According to PBE+D3(BJ), VW2MoS8 in #187 (lattice fixed to that of NbW2MoS8) has a magnetic moment per atom of 0.07 Bohr magnetons per atom.